Computed values

When B on Si's site next to Mg on Si's site in 4H-SiC in P63mc (4H polytype, charge 0, spin 3/2, on the quasi-cubic site of Si and the quasi-cubic site of Si, about C1 symmetry, nucleus: C with 1 B at 1.77 Å and 3 Si at 1.89 to 1.90 Å, 2.62 Å from the atom with the most spin) is calculated with HSE06 hybrid DFT (remark: the ground state is unsure), the principal ¹³C hyperfine value (smallest in size) is 14.3 MHz, the principal ¹³C hyperfine value (middle in size) is 14.7 MHz, the principal ¹³C hyperfine value (largest in size) is 24.6 MHz and the core-polarization part of the isotropic ¹³C hyperfine coupling is -3.77 MHz.